Computed values

| Formula | Symmetry | Case | Functional | Remark | Substitution energy [eV] |
|---|---|---|---|---|---|
| eta2-AlCu | C2/m | Co substituting for Cu (site 3 of 3), 1 in 15 | LDA | - | -0.83 |
| Ni2Al5 | R-3m | Ge(Al) defect (site 2 of 3), 1 in 20 | PBE | doubtful: it includes the strain energy of another functional's geometry | 0.37 |
| CdZnSnO4 | Pmma | Sb substituting for Sn, 1 in 4 | PBE+D3 | doubtful: it includes the strain energy of another functional's geometry | 1.37 |
| HgSiN2 | R3m | Ge substituting for Si, 1 in 7 | PBEsol | - | 1.66 |
| MoReS2Te2 | Imm2 | In(Re) defect, 1 in 4 | PBEsol | - | 1.51 |
| InAl2P3 | P3m1 | Pb(In) defect, under -2.4% of biaxial strain in the (0001) plane ({111} on the underlying cubic axes), 1 in 4 | LDA | doubtful: it includes the strain energy of another functional's geometry | 1.69 |
| Mo4S3Te5 | Cm | Cl substituting for S (site 3 of 3), 1 in 6 | MACE-MPA-0 (machine-learned potential) | doubtful: it includes the strain energy of another functional's geometry | 0.30 |
| NbMoS4 | P-6m2 | As(S) defect (next to 3 Nb), 1 in 16 | PBE | doubtful: it includes the strain energy of another functional's geometry | 2.06 |
| BP | I-4m2 | As(P) defect, under +1.6% of biaxial strain in the (001) plane, 1 in 16 | BLYP+D3(BJ) | doubtful: it includes the strain energy of another functional's geometry | 0.88 |
| Mn3Sn | P63/mmc | Sb(Sn) defect, 1 in 6 | PBEsol | - | -0.20 |
| Zr3Ta3Mo2Si4 | Amm2 | Mn(Mo) defect (next to 1 Mo, 4 Si, 6 Ta and 4 Zr), 1 in 4 | SCAN | doubtful: it includes the strain energy of another functional's geometry | 0.47 |
| InAlS3 | R3c | Sb(S) defect, 1 in 18 | PBE+D3(BJ) | doubtful: it includes the strain energy of another functional's geometry | 2.95 |
| RhPtO4 | P3m1 | P(O) defect (site 2 of 4), 1 in 16 | PBE+D3(BJ) | - | 1.70 |
| Mg4P2Se | P4/mmm | Te(Se) defect, 1 in 4 | LDA | - | 1.44 |
| Li2O | Fm-3m | Na(Li) defect, 1 in 16 | PET-OMat-S (machine-learned potential) | - | 1.80 |
| YSc4N5 | R-3m | Si(N) defect (site 2 of 3), 1 in 15 | LDA | doubtful: it includes the strain energy of another functional's geometry | 6.60 |